First-principles data

RPBE on r2SCAN geometries run on TaSi2 [P6222], Rh on Si's site (remark: not checked against measurements) finished: solution energy of Rh relative to bulk Rh and bulk Si = 0.52 eV
r²SCAN run on additional tin atom in the amorphous La₂O₃ matrix, defect charge +1, E_F at mid-gap, mean over cells (lowest-energy site in each) (remark: not checked against measurements; a learned potential made the glass; charge or spin leaves the guest in some cells; the glass settled further in some cells) finished: incorporation energy with respect to bulk Sn = 0.55 eV, solution energy relative to a free tin atom = -2.58 eV
PBEsol on r2SCAN geometries run on Rh interstitial in a-SiBCN with 8% H, defect charge +1, E_F at mid-gap, mean over cells (lowest-energy site in each) (remark: not checked against measurements; the glass is a bond-switching model; the guest binds to a flaw of the glass in some cells; charge or spin leaves the guest in some cells; an electronic state is unsure; the glass settled further in some cells; this method may prefer other sites) finished: incorporation energy with respect to bulk Rh = 0.30 eV, solution energy relative to a free rhodium atom = -6.37 eV
r2SCAN+rVV10 on r2SCAN geometries run on one extra Fe atom in 7% F fluorosilicate glass (SiOF), defect charge -1, E_F at mid-gap, mean over cells (lowest-energy site in each) (remark: not checked against measurements; the glass is a bond-switching model) finished: incorporation energy with respect to bulk Fe = 5.52 eV, solution energy relative to a free iron atom = 0.63 eV
HSE06 on r2SCAN geometries run on extra Fe atom in organosilicate glass (SiCOH) with CH₂ as a quarter of its bridges, defect charge -1, E_F at mid-gap, mean over cells (lowest-energy site in each) (remark: not checked against measurements; the glass is a bond-switching model) finished: solution energy relative to a free iron atom = 0.84 eV
r2SCAN on r2SCAN+rVV10 geometries run on TiSi₂O₆ glass, one He atom, most stable location in one simulation box, center-to-nearest-atom distance in undisturbed glass: 2.87 Å, shortest contact: He···O 3.11 Å (remark: not checked against measurements; a learned potential made the glass; bonds of the glass change; counted from a lower form of the glass) finished: E(host + dissolved gas) − E(host) − E(free gas) = -0.01 eV
optB86b-vdW on r2SCAN geometries run on trinickel silicide [Pm-3m], Ag on the Ni site, chemical-potential range limited by precipitation of the pure elements or by vacancies forming spontaneously, without other compounds as competing phases (remark: not checked against measurements) finished: defect formation energy of dissolved Ag, Ni-rich chemical potentials, bulk Ag reference = 1.76 eV, defect formation energy of dissolved Ag, Si-rich chemical potentials, bulk Ag reference = 1.15 eV
RPBE on r2SCAN geometries run on additional tantalum atom in the amorphous W₃₉Si₂₃N₃₈ matrix, atom relaxed after insertion at the largest voids, unweighted mean over sites (remark: not checked against measurements; a learned potential made the glass; the glass settled further at some sites) finished: incorporation energy with respect to bulk Ta = -0.33 eV
PBEsol on r2SCAN geometries run on zirconium boride [P6/mmm], Ga on the B site, chemical-potential range limited by precipitation of the pure elements or by vacancies forming spontaneously, without other compounds as competing phases (remark: not checked against measurements; may not be converged with the cell's size) finished: defect formation energy of dissolved Ga, Zr-rich chemical potentials, bulk Ga reference = 1.23 eV, defect formation energy of dissolved Ga, B-rich chemical potentials, bulk Ga reference = 2.85 eV
PBEsol on r2SCAN geometries run on tantalum(III) nitride [P-62m], Li on the Ta site, lowest-energy inequivalent site (remark: not checked against measurements; may not be converged with the cell's size) finished: solution energy of Li relative to bulk Li and bulk Ta = 0.80 eV
PBEsol on r2SCAN geometries run on platinum dialuminide [Fm-3m], In on the Pt site, chemical-potential range limited by precipitation of the pure elements or by vacancies forming spontaneously, without other compounds as competing phases (remark: not checked against measurements) finished: defect formation energy of dissolved In, Pt-rich chemical potentials, bulk In reference = 3.04 eV, defect formation energy of dissolved In, Al-rich chemical potentials, bulk In reference = 0.44 eV
PBEsol on r2SCAN geometries run on additional nickel atom in the amorphous ZrSiO₄ matrix, net charge 0, mean of per-cell minimum-energy sites (remark: not checked against measurements; a learned potential made the glass) finished: incorporation energy with respect to bulk Ni = 1.61 eV, solution energy relative to a free nickel atom = -3.85 eV
r²SCAN run on iridium monosilicide [Pnma], V_Ir–P complex, P–Ir coordination number 5, V_Ir rearranged to V_Si + Si_Ir, vacancy E_f included, references: PH₃ (giving off H₂) for P, the pure element for Ir (remark: not checked against measurements) finished: solution energy without ZPE correction = 1.98 eV, ZPE-corrected solution energy = 1.80 eV
r2SCAN+rVV10 on rescaled r2SCAN geometries run on columbium carbide [Fm-3m], N interstitial, lowest-energy site, N referenced to NH₃ with H₂ as by-product (remark: not checked against measurements; the defect's cell may have distorted, which slightly raises its energy) finished: solution energy without ZPE correction = 4.56 eV, solution energy including r2SCAN zero-point energy = 4.17 eV
PBEsol on r2SCAN geometries run on interstitial silver impurity in amorphous hydrogenated silicon-rich nitride (SiN:H, 13% H), net charge 0, mean of per-cell minimum-energy sites (remark: not checked against measurements; the glass is a bond-switching model; the guest binds to a flaw of the glass in some cells) finished: incorporation energy with respect to bulk Ag = 1.99 eV, solution energy relative to a free silver atom = -1.09 eV
r²SCAN run on zirconium [P6₃/mmc], Mn interstitial (remark: not checked against measurements) finished: E_sol(Mn) vs. bulk Mn = 1.77 eV
r2SCAN+rVV10 on rescaled r2SCAN geometries run on molybdenum mononitride [Pnma], V_N–P complex, P with 6 Mo and 6 N neighbors, including N vacancy formation, chemical potentials from gaseous P2 for P and the pure element for N (remark: not checked against measurements; the defect's cell may have distorted, which slightly raises its energy) finished: solution energy without ZPE correction = 1.35 eV, solution energy including r2SCAN zero-point energy = 1.41 eV
RPBE on r2SCAN geometries run on titanium [P6₃/mmc], Fe interstitial (remark: not checked against measurements) finished: E_sol(Fe) vs. bulk Fe = 1.18 eV
r²SCAN run on additional zinc atom in the amorphous Na₂Si₂O₅ matrix, net charge 0, mean of per-cell minimum-energy sites (remark: not checked against measurements; a learned potential made the glass) finished: incorporation energy with respect to bulk Zn = 1.44 eV, solution energy relative to a free zinc atom = -0.04 eV
DD-PBE0 on r2SCAN geometries run on Ir interstitial in a-SiOCN with 11% H, defect charge +1, E_F at mid-gap, mean over cells (lowest-energy site in each) (remark: not checked against measurements; the glass is a bond-switching model) finished: solution energy relative to a free iridium atom = -2.74 eV
RPBE on r2SCAN geometries run on tantalum(IV) carbide [Fm-3m], vanadium on the Ta site, chemical-potential range limited by precipitation of the pure elements or by vacancies forming spontaneously, without other compounds as competing phases (remark: not checked against measurements) finished: defect formation energy of dissolved V, Ta-rich chemical potentials, bulk V reference = -0.41 eV, defect formation energy of dissolved V, C-rich chemical potentials, bulk V reference = -0.82 eV
RPBE on r2SCAN geometries run on Nb₄N₃ [I4/mmm], Os interstitial (remark: not checked against measurements) finished: E_sol(Os) vs. bulk Os = 6.07 eV
PBEsol on rescaled r2SCAN geometries run on titanium disilicide [Cmcm], V_Si–S complex, lowest-energy Si site, S coordinated by 8 Si and 4 Ti, vacancy formation energy included, S from H₂S with H₂ released, Si referenced to the pure element (remark: not checked against measurements) finished: solution energy without ZPE correction = 1.04 eV, solution energy including r2SCAN zero-point energy = 0.95 eV
optB86b-vdW on r2SCAN geometries run on W2C [P-31m], Sn on W's site (remark: not checked against measurements) finished: solution energy of Sn relative to bulk Sn and bulk W = 3.41 eV